Calculated properties

HISS predicts that defect complex of an oxygen vacancy and an added sulfur atom near the a-HfO2/a-In2O3 heterointerface (a-HfO2 side of interface 1, d = 2.0 Å) (remark: one site in one model; shallow levels aren't counted; includes a wider rearrangement of the stack) has a stable charge state at the a-In2O3 VBM of 4 e and a stable defect charge for the Fermi level at the bottom of the conduction band of amorphous In2O3 of 2 e.